- cubic Cd3BeSe4 (space group P-43m): BEEF-vdW E_f -0.61 eV per atom
- Pb4GeTe5 (space group Immm): DFT-r2SCAN E_f -0.38 eV per atom
- NbSi5C6 (space group P3m1): DFT-HSE06 (remark: doubtful: it includes the strain energy of another functional's geometry) E_f -0.13 eV per atom
- cubic In2Ni6N (space group Fm-3m): DFT-r2SCAN E_f -0.13 eV per atom
- hexagonal NbZr2C (space group P-6m2): DFT-HSE06 E_f -0.44 eV per atom
- hexagonal TlNaS2 (space group P-6m2): PET-OMAD-S (machine-learned potential) E_f -0.50 eV per atom
- orthorhombic Al3RhIr2Ru3Ti3 (space group Imm2): DFT-HSE06 E_f -1.26 eV per atom
- WReS3Se (space group P3m1): HSE06+D3(BJ) E_f -0.65 eV per atom
- tetragonal Sn2Mn (space group I4/mcm): DFT-PBEsol E_f -0.05 eV per atom; vs experiment: formation enthalpy -27.4 kJ/mol (tetragonal, 298 K)
- Cs3SO4Cl (space group P-43m): vdW-DF2 E_f -1.97 eV per atom
- orthorhombic RuTaO4 (space group Cmmm): DFT-HSE06 E_f -2.03 eV per atom
- SrMg2Sb2 (space group I4/mmm): SCAN E_f -0.73 eV per atom
- K2LiP (space group R3m): DFT-PBEsol E_f -0.32 eV per atom
- orthorhombic Ga5P2As3 (space group Imm2): OFR2 E_f -0.42 eV per atom
- LiMgAs (space group F-43m): DFT-r2SCAN E_f -0.91 eV per atom
- hexagonal Nb3Ta2N5 (space group P-6m2): DFT-r2SCAN E_f -1.34 eV per atom